First-principles data

Task: estimate the CCSD(T)//ωB97X-D3(BJ) result for the gas-phase dissociative ionization e⁻ + AlH2(OSiMe3) → AlH2⁺ + OSiMe3 + 2 e⁻ (remark: not checked against measurements).
Answer: thermochemical threshold at 0 K 12.99 eV

Task: estimate the r2SCAN-D4//ωB97X-D3(BJ) result for the gas-phase ion-pair formation e⁻ + SiCl(NMe2) → Si(NMe2)⁺ + Cl⁻ + e⁻ (remark: not checked against measurements).
Answer: thermochemical threshold at 0 K 7.47 eV

Task: estimate the B2GP-PLYP-D3(BJ)//ωB97X-D3(BJ) result for the gas-phase dissociative ionization e⁻ + GeMe3(dmae) → GeMe2(dmae)⁺ + CH3 + 2 e⁻ (dmae: 2-dimethylaminoethoxo) (remark: not checked against measurements).
Answer: thermochemical threshold at 0 K 7.64 eV

Task: estimate the CCSD(T)//ωB97X-D3(BJ) result for the gas-phase dissociative ionization e⁻ + SeHEt → SeH⁺ + C2H5 + 2 e⁻ (remark: not checked against measurements).
Answer: thermochemical threshold at 0 K 12.36 eV

Task: estimate the ωB97M-V//ωB97X-D3(BJ) result for the gas-phase dissociative electron attachment e⁻ + SnH3(iPr) → SnH2(iPr) + H⁻ (remark: not checked against measurements).
Answer: thermochemical threshold at 0 K 2.44 eV

Q: What does B2GP-PLYP-D3(BJ)//ωB97X-D3(BJ) give for the gas-phase ion-pair formation e⁻ + MoF(OH) → MoF⁺ + OH⁻ + e⁻ (remark: not checked against measurements)?
A: The thermochemical threshold at 0 K is 10.40 eV.

Q: What does B2GP-PLYP-D3(BJ)//ωB97X-D3(BJ) give for dissociative electron attachment to gas-phase Ni(C₂H₄)(CO)₃ producing Ni(C₂H₄)(CO)₂⁻ and CO (remark: not checked against measurements; the double hybrid and the other functionals disagree)?
A: The thermochemical threshold at 0 K is 1.15 eV.

Task: estimate the PBE0-D3(BJ)//ωB97X-D3(BJ) result for the gas-phase dissociative electron attachment e⁻ + MoCl5(NHtBu) → MoCl4(NHtBu)⁻ + Cl (remark: not checked against measurements; the neutral has a lower form).
Answer: thermochemical threshold at 0 K -2.37 eV

Task: estimate the ωB97M-V//ωB97X-D3(BJ) result for gas-phase dissociative attachment (e + Rh(CO)₂(NO) → NO⁻ + Rh(CO)₂) (remark: not checked against measurements; unsure, as CCSD(T) disagrees).
Answer: thermochemical threshold at 0 K 1.48 eV

Task: estimate the r2SCAN-D4//ωB97X-D3(BJ) result for the dipolar dissociation (DD) channel e⁻ + AsCl₂ → Cl⁻ + [AsCl]⁺ + e⁻ (gas phase) (remark: not checked against measurements).
Answer: thermochemical threshold at 0 K 8.72 eV

Task: estimate the CCSD(T)//ωB97X-D3(BJ) result for the gas-phase dissociative ionization e⁻ + HfCpH → HfCp⁺ + H + 2 e⁻ (remark: not checked against measurements; a ground state's spin is unsure; a structure keeps a stray imaginary mode).
Answer: thermochemical threshold at 0 K 9.10 eV

Q: What does ωB97M-V//ωB97X-D3(BJ) give for the gas-phase dissociative electron attachment e⁻ + AlCl2(StBu) → AlCl2⁻ + StBu (remark: not checked against measurements)?
A: The thermochemical threshold at 0 K is 1.47 eV.